Computed values

We ran HSE06 on C on O's site with added H near the interface of amorphous HfO2 on amorphous InGaZn4O7 (6.2 Å into the amorphous InGaZn4O7 from interface 1) (remark: one site in one model; includes a wider rearrangement of the stack; an unsure charge correction; not checked against measurements) and found that its passivation reaction energy referenced to H2 molecules, with the Fermi level at mid-gap of amorphous InGaZn4O7 (negative = exothermic) is -1.61 eV. We ran HISS on boron substituting for silicon with added hydrogen close to the interface between Si3N4 and Si(001) (d_int = 9.3 Å (in Si, from interface #1)) (remark: one site in one model; not checked against measurements) and found that its energy change on passivation, with atoms exchanged with H2 molecules and the Fermi level at the centre of the silicon band gap (negative if energy is released) is 0.22 eV. We ran HSE06+D3(BJ) on an O dangling bond (backed by two Al) with added H near the interface of amorphous Al2O3 on monolayer WSe2 (1.3 Å into the amorphous Al2O3 from interface 1) (remark: one site in one model; the defect moves or rebonds away from this site; a lower structure may be missing; not checked against measurements) and found that its reaction energy for passivation exchanging atoms with gas-phase H2, Fermi level at mid-gap of monolayer WSe2, exothermic negative is -0.61 eV. We ran HISS on a Si vacancy with added 4 H near the interface of SiO2 on the polar faces of 4H-SiC (0.7 Å deep in 4H-SiC, interface 1, Si-face (0001) 4H-SiC/SiO2) (remark: one site in one model; the defect moves or rebonds away from this site; includes a wider rearrangement of the stack; not checked against measurements) and found that its passivation reaction energy referenced to H2 molecules, with the Fermi level at midgap of 4H-SiC (negative = exothermic) is -6.24 eV. When a Si dangling bond (backed by two Si and one Ge, a model of the Pb1 centre) with added H near the interface of SiO2 on fully strained Si0.75Ge0.25(001) (a∥ = a_Si) (z = 1.0 Å into Si0.75Ge0.25, with z = 0 at interface 1) is calculated with HSE06 (remark: one site in one model; a lower structure may be missing; this method missed its lab check), the passivation energy ΔE_pass w.r.t. molecular H2 at EF − E_VBM = Eg/2 in Si0.75Ge0.25 (< 0 if exothermic) is -1.06 eV. We ran HISS on a nitrogen dangling bond with three Ga neighbours plus an added H atom, near the interface of Si3N4 grown on the polar faces of GaN (in the GaN, 1.0 Å away from interface 2 with Si3N4, nitrogen face (000-1)) (remark: one site in one model; a lower structure may be missing; not checked against measurements) and found that its passivation energy ΔE_pass w.r.t. molecular H2 at EF − E_VBM = Eg/2 in GaN (< 0 if exothermic) is -2.36 eV. We ran HISS on an S vacancy with added H near the interface of amorphous Al2O3 on monolayer MoS2 (1.5 Å into the monolayer MoS2 from interface 1) (remark: one site in one model; not checked against measurements) and found that its reaction energy for passivation exchanging atoms with gas-phase H2, Fermi level at mid-gap of monolayer MoS2, exothermic negative is -0.61 eV. When the H-decorated V_S near the interface between amorphous HfO2 and monolayer MoS2 (interface 1, 1.5 Å deep in the monolayer MoS2) is calculated with r2SCAN+rVV10 (remark: one site in one model; the passivant doesn't stay bonded at the defect; its depth differs with its charge; not checked against measurements), the reaction energy for passivation exchanging atoms with gas-phase H2, Fermi level at mid-gap of monolayer MoS2, exothermic negative is -1.30 eV. When V_Si + 4 H near the Si4O5N2/Si(001) interface (d_int = 3.4 Å (in Si, from interface #1)) is calculated with HSE06 (remark: one site in one model; a nearby site is lower; a lower state of another sort isn't counted; a broken-symmetry spin state; not checked against measurements), the energy change on passivation, with atoms exchanged with H2 molecules and the Fermi level at the centre of the silicon band gap (negative if energy is released) is -3.58 eV. When an O-vacancy center plus extra H in the near-interface region of the HfO2/Si(001) structure (depth 2.7 Å into a-HfO2 above interface 1, the upper Si(001) face) is calculated with r2SCAN (remark: one site in one model; a nearby site is lower; a lower state of another sort isn't counted; a lower structure may be missing; not checked against measurements), the energy change on passivation, with atoms exchanged with H2 molecules and the Fermi level at the centre of the silicon band gap (negative if energy is released) is -0.42 eV. We ran HISS on H at a regular Si–Si bond near the interface of SiO2 on relaxed (unstrained) Si0.5Ge0.5(001) (z = 0.7 Å into Si0.5Ge0.5, with z = 0 at interface 2) (remark: one site in one model; not checked against measurements) and found that its passivation energy ΔE_pass w.r.t. molecular H2 at EF − E_VBM = Eg/2 in Si0.5Ge0.5 (< 0 if exothermic) is 0.96 eV. When C on O's site with added H near the interface of amorphous SiO2 on amorphous InGaZnO4 (1.7 Å into the amorphous InGaZnO4 from interface 1) is calculated with r2SCAN (remark: one site in one model; includes a wider rearrangement of the stack; an unsure charge correction; its depth differs with its charge; the passivant doesn't stay bonded at the defect; a nearby site is lower; a lower state of another sort isn't counted; not checked against measurements), the passivation reaction energy referenced to H2 molecules, with the Fermi level at mid-gap of amorphous InGaZnO4 (negative = exothermic) is -1.28 eV.